Simulation summary

formula & symmetry & system & method & result \\
\hline
sulvanite-type Cu$_3$Se$_4$Ta & - & - & PET-OMAD-S+D3(BJ) (machine-learned potential) & cell volume per atom 20.4 Å^3/atom \\
Sb2Se3 & Pnma & sheet, 1 layer & PET-OMat-S+D3(BJ) (machine-learned potential) & cleavage energy 0.53 J/m² \\
monoclinic As$_2$Se$_3$ & - & two-dimensional crystal, 1-layer-thick film & PBE+D3 & E$_{vac}$ − E$_{CBM}$ 3.25 eV \\
AgCu$_2$Sn(010) surface & P2$_1$/m & 8.7 Å thick film & DFT-LDA & electron work function 4.85 eV \\